Within HISS, an N dangling bond bonded to two Ga and one Al, close to the interface of Si3N4 on polar Al0.25Ga0.75N faces (d = 1.1 Å into Al0.25Ga0.75N, interface 2: N-polar Al0.25Ga0.75N(000-1)/Si3N4) (remark: one site in one model; the same calculation in HSE06 failed its lab check on Si and SiC) is found to have a (0/-1) charge transition level above the VBM of Al0.25Ga0.75N of 1.98 eV.